In2Y3Sr (Pmc2_1) by DFT-r2SCAN => mean Bader charge (Sr) 1.13 e, mean Bader charge (Y) 1.25 e, mean Bader charge (In) -2.44 e
LiAgS (Cmme) by DFT-r2SCAN => mean Bader basin volume (Li) 3.6 Å³, mean Bader basin volume (Ag) 22.8 Å³, mean Bader basin volume (S) 30.7 Å³
Ti12Nb6Ir (R-3) by DFT-r2SCAN => states at the Fermi level 0.78 per eV per atom
C9H11BBrF4FeO2Sb (P-1) by r2SCAN+rVV10 => energy of formation -0.72 eV/atom
VMoF6 (Fm-3m) by r2SCAN+U shifted to the HSE06 gap => refractive index at long wavelengths 1.50, electronic permittivity 2.24, refractive index at 589 nm 1.51, onset of direct absorption at 1 per μm 3.69 eV, calculated onset above band gap 1.38 eV, onset of direct absorption at 10 per μm 5.24 eV
SnF3 (P-1) by r2SCAN+rVV10 => energy of formation -2.60 eV/atom
Cu (Fm-3m) by DFT-r2SCAN => elastic constant (C11) 202 GPa, elastic constant (C12) 144 GPa, elastic constant (C44) 91.4 GPa; vs expt.: C11 = 168.3 GPa (fcc), C12 = 121 GPa (fcc, single crystal, 298 K), C44 = 75.7 GPa (single crystal, 298 K)
Zn5Ca2Si3 (P-4m2) by DFT-r2SCAN => unscreened plasma energy of free electrons 5.05 eV, least unscreened plasma energy over polarisations 2.30 eV, lowest plasmon 13.75 eV, plasmonic quality −ε1/ε2 at 633 nm 0.04, sunlight absorbed by an opaque piece 37 %, daylight through a 10 nm film 17 %
Ti3V3C (Fd-3m) by DFT-r2SCAN => states at the Fermi level per eV per atom of its element (Ti 3d) 0.84, states at the Fermi level per eV per atom of its element (V 3d) 1.09, states at the Fermi level per eV per atom of its element (C 2p) 0.14
Sc4Rh2Ga (R-3m) by DFT-r2SCAN => plasma frequency 2.96 eV, rms Fermi velocity 3.38 ×10⁵ m/s, resistivity times mean free path 19.8 ×10⁻¹⁶ Ω m², lowest plasma frequency 2.79 eV, highest plasma frequency 3.26 eV, resistivity times mean free path along best axis 15.9 ×10⁻¹⁶ Ω m²
Cu4HfSc2Si4 (Immm) by DFT-r2SCAN => mean interband ε2 from 800 to 2500 nm 24
C9H9FN2O (P-1) by r2SCAN+rVV10 => elastic constant (C44) 16.2 GPa, elastic constant (C55) 5.4 GPa, elastic constant (C66) 9.9 GPa, elastic constant (C14) 3.2 GPa, elastic constant (C15) 0.3 GPa, elastic constant (C16) -2.8 GPa
Sn3Fe2Ti3 (P-62m) by DFT-r2SCAN => resistivity times mean free path along worst axis 54.6 ×10⁻¹⁶ Ω m²
Ru3WSc2 (Cmmm) by DFT-r2SCAN => interband ε2 (3 eV) 21, interband ε2 (5 eV) 15
Ni3SnP4O16 (Pm) by r2SCAN+U => mean Bader basin volume (Ni) 8.5 Å³, mean Bader basin volume (Sn) 9.8 Å³, mean Bader basin volume (P) 2.8 Å³, mean Bader basin volume (O) 13.7 Å³
MoZr2Ge6 (C222) by DFT-r2SCAN => quadrupole coupling size (Mo) 1.91 MHz, highest NQR line (Mo) 0.560 MHz